Calculated properties

Tl2BiF5 (space group Amm2); r2SCAN+rVV10; net spin moment: 0.00 Bohr magnetons per atom
ZrHCl (space group R-3m); DFT (r2SCAN); net spin moment: 0.00 Bohr magnetons per atom
monoclinic LiYSe2 (space group Cm); DFT (r2SCAN); net spin moment: 0.00 Bohr magnetons per atom
LiInSiO4 olivine; r2SCAN+rVV10; net spin moment: 0.00 Bohr magnetons per atom
cubic HgGa3 (space group Pm-3m); r2SCAN+rVV10; net spin moment: 0.00 Bohr magnetons per atom
CaPbClF3 (space group P4/nmm); vdW-DF3-opt2; net spin moment: 0.00 Bohr magnetons per atom
Li3Cu2P2 (space group P-4m2); DFT (PBEsol); net spin moment: 0.00 Bohr magnetons per atom
ZrSi2-type TiGe2; DFT (r2SCAN); net spin moment: 0.00 Bohr magnetons per atom
hexagonal Mg2Al (space group P-62m); DFT (PBE); net spin moment: 0.00 Bohr magnetons per atom
Ag5Ge (space group R32); DFT (PBEsol); net spin moment: 0.00 Bohr magnetons per atom
monoclinic BaHS(BH4) (space group Cm); r2SCAN+rVV10; net spin moment: 0.00 Bohr magnetons per atom
orthorhombic ScB3O6 (space group Ibam); r2SCAN+rVV10; net spin moment: 0.00 Bohr magnetons per atom
orthorhombic Ta2MoBC2 (space group Cmcm); DFT (PBEsol); net spin moment: 0.00 Bohr magnetons per atom
tetragonal BiThTe (space group P4/nmm); optB86b-vdW; net spin moment: 0.00 Bohr magnetons per atom
monoclinic HfZrSeS5 (space group Pm); HSE06+D3; net spin moment: 0.00 Bohr magnetons per atom
tetragonal Ti4Mo2TcAg (space group P4mm); DFT (PBE); net spin moment: 0.00 Bohr magnetons per atom